LDA run on As2SeTe2 (Immm) (remark: without LO-TO splitting) finished: maximum zone-center phonon frequency (no LO-TO splitting) = 186 1/cm
HSE06 run on zinc-blende BeS (F-43m) (remark: without LO-TO splitting) finished: maximum zone-center phonon frequency (no LO-TO splitting) = 579 1/cm